Calculations on the gas-phase reaction PbF → Pb + F with PBE0-D3(BJ) (remark: spin-orbit coupling is treated only roughly) yield an interatomic distance from lead to the fluorine atom of the leaving ligand in the reactant of 2.052 Å, a Σ(Wiberg-Mayer bond orders) to the leaving ligand of 0.69, an inverse compliance constant of the breaking bond of 276 N/m, a q_Bader(LG), reactant (LG = leaving group) of -0.72 e and a D_e (frozen fragment geometries) of 443 kJ mol⁻¹.